Simulation summary

| crystal | space group | system | theory | remark | relative energy E_rel (reference: Pmm2 ordering) [meV/atom] |
|---|---|---|---|---|---|
| Pb2HfSnO6 | Amm2 | - | MACE-MPA-0 (machine-learned potential) | - | -3.402 |
| tetragonal Ba2 O6 Sc1 Ta1 | P4/mmm, No. 123 | ordering with P4/mmm symmetry, 33% of pairs unlike | SevenNet-0 (machine-learned potential) | - | 0.662 |
| InAl3P2As2 | Fmm2 | - | GFN1-xTB (tight binding) | - | -23.25 |
| monoclinic S3 Se1 W2 | P2/m, No. 10 | - | GFN1-xTB (tight binding) | doubtful: it relaxed to a cell whose proportions differ from the given one's by over 8% | 3.839 |